First-principles data

| Formula | Case | Functional | Remark | Trap depth Ec − Et (1+/1-) [eV] | E_CBM − ε(+1/-1), with any energy-lowering hop made in each charge state [eV] |
|---|---|---|---|---|---|
| H_i in a melt-quenched a-InGaZnO₄ model, dT/dt = -270 K/ps during the quench | average over sites | DD-PBE0 | a learned potential made the glass; not checked against measurements; some of its traps are shallow in r2SCAN, and may ionise in a larger cell | -0.13 | -0.11 |